hexagonal SnPd$_6$Te$_2$ (P-62m), (10-10) surface, 19.3 Å thick film by r²SCAN -> vacuum work function 4.56 eV
Hf2Au2In (P42/mnm), (100) surface, 11.2 Å film by HISS -> vacuum work function 4.35 eV
cubic AgPdSrBa (F-43m), (110) surface, 16.2 Å thick film by GGA-PBEsol -> vacuum work function 2.24 eV
Ta$_2$PtS$_4$Se$_2$, Br atom occupying a Se lattice site ($\mathrm{Br_{Se}}$) in a sheet, site fraction 1/10 by LDA (remark: doubtful) -> vacuum work function 5.40 eV
tetragonal Zn$_5$TiHf$_4$ (P4/mmm), (101) surface, 6.3 Å thick film by LDA -> vacuum work function 3.76 eV
SrLa7 (Immm), (010) surface, 11.4 Å film by MS1 -> vacuum work function 2.82 eV
rhombohedral GaCu$_2$PtSc$_4$ (R-3m), (10-10) surface, 6.6 Å thick film by r²SCAN -> vacuum work function 3.42 eV
orthorhombic Cu$_6$Pd$_5$Pt (Cmmm), (010) surface, 6.3 Å thick film by GGA-PBEsol -> vacuum work function 5.21 eV
AlCo$_3$Sc$_2$, slab cut parallel to the (10-10) plane, around 9 Å in thickness, indices relative to the ordered structure's axes, outermost Co exchanged for Fe by HSE (remark: doubtful) -> vacuum work function 3.56 eV
rhombohedral CoIr$_3$ (R-3m), (11-20) surface, 5.4 Å thick film by r²SCAN (remark: doubtful) -> vacuum work function 5.02 eV
monoclinic MoW$_8$Nb$_2$ (C2/m), (001) surface, 13.7 Å thick film by r²SCAN -> vacuum work function 3.89 eV
V3Ga2 (P4/mbm), (100) surface, 9.8 Å film by GGA-PBEsol -> vacuum work function 4.44 eV